Computed values

GeTa2Te6 (space group P-1), NSP calculation by r2SCAN+rVV10 => crystal density 7.77 g/cc, cohesive energy 4.28 eV atom⁻¹, DOS at the Fermi level 0.063 per eV per atom
gallium monoxide (space group P42/m) by r2SCAN+rVV10 => crystal density 4.32 g/cc, formation energy ΔE_cp relative to the most competing phases 54 meV per atom, cohesive energy 4.68 eV atom⁻¹
FeTcF7 (space group C2221) by r2SCAN+U+rVV10 => crystal density 4.36 g/cc
chrome carbide (space group Cmcm) by r2SCAN => crystal density 6.54 g/cc, cohesive energy 5.12 eV atom⁻¹, DOS at the Fermi level 0.395 per eV per atom [experiment: Cr3C2 (Pnma): density = 6.68 g/cm³ (288 to 298 K), cohesive energy = 5.59 eV per atom (from measured formation heat and elemental cohesive energies)]
NiAu2As2 (space group P21/c) by r2SCAN+rVV10 => crystal density 11.89 g/cc, formation energy ΔE_cp relative to the most competing phases 36 meV per atom, cohesive energy 3.88 eV atom⁻¹, DOS at the Fermi level 0.30 per eV per atom
Mg6SiO8 (space group Fm-3m) by r2SCAN => crystal density 3.50 g/cc, formation energy ΔE_cp relative to the most competing phases 45 meV per atom, cohesive energy 5.49 eV atom⁻¹
MgZn2Te3 (space group P31) by r2SCAN+rVV10 => crystal density 4.98 g/cc, formation energy ΔE_cp relative to the most competing phases 15 meV per atom, cohesive energy 2.78 eV atom⁻¹
Cr3OsO6F2 (space group Immm) by r2SCAN+rVV10 => crystal density 6.47 g/cc, formation energy ΔE_cp relative to the most competing phases 30 meV per atom, cohesive energy 5.45 eV atom⁻¹
CdMn2UO6 (space group P-1) by r2SCAN+U => crystal density 6.74 g/cc, formation energy ΔE_cp relative to the most competing phases 37 meV per atom
ScFe (space group R-3m) by r2SCAN => crystal density 4.93 g/cc, formation energy ΔE_cp relative to the most competing phases 31 meV per atom, cohesive energy 4.44 eV atom⁻¹, DOS at the Fermi level 0.82 per eV per atom
Na2GaBO4 (space group P-1) by r2SCAN => crystal density 3.61 g/cc, cohesive energy 5.01 eV atom⁻¹
La2MgSnTe6 (space group P4mm) by r2SCAN+rVV10 => crystal density 6.35 g/cc, formation energy ΔE_cp relative to the most competing phases 46 meV per atom, cohesive energy 4.08 eV atom⁻¹, DOS at the Fermi level 0.14 per eV per atom